{"compound": "third transition state in the aqueous cleavage of the Hf-O bond of Hf(OH)3-OSi(OH)3 (a cluster model of a silicate of Hf) by HF", "system": "3 further explicit waters, etchant at 1 mol/L, a path on which the metal first binds the new group; at this point: Hf-O breaks", "method": "ωB97M-V/SMD//B3LYP-D4", "Wiberg bond index (WBI) for the Hf-O bond to the departing group": 0.14}
{"compound": "2nd TS of Hf-O scission in HfO2 wet etching (etchant HF, water solvent, cluster model Hf(OH)F2-OHf(OH)3)", "system": "3 further explicit waters, etchant at 1 mol/L, a path on which the metal first binds the new group; at this point: Hf-O breaks", "method": "ωB97M-V/SMD//B3LYP-D4", "Wiberg bond index (WBI) for the Hf-O bond to the departing group": 0.05, "intrinsic atomic orbital (IAO) charge on the Hf center [e]": 1.89, "charge of the departing O atom in the intrinsic atomic orbital basis [e]": -0.84}